DFT results

Within r²SCAN+rVV10, LaSiI (space group P-3m1, trigonal) is found to have a mean atomic volume of 30.5 Å³/atom.